hybrid DFT (HSE06) gives the (11-20) surface of 2H-ScCuO2 (P63/mmc) (6.5 Å slab) an electron affinity χ of 1.63 eV.
DFT (PBEsol) predicts that a neutral interstitial H atom in WN (P-3m1) (cell size N_atoms = 36) has an electronic density of states near the Fermi level (within about 0.4 eV) of 0.406 states/eV per atom.
Experimentally, Cu (Fm-3m) has a mean surface energy of 1.67 J/m² (near melting point). SCAN gives the (110) surface of Cu (8.7 Å slab) (remark: doubtful: it includes the strain energy of another functional's geometry) a surface energy γ of 1.83 J/m².
MACE-MPA-0 (machine-learned potential) predicts that YInGa4Al2N8 (Cm) has a formation energy from the elements of -0.75 eV per atom.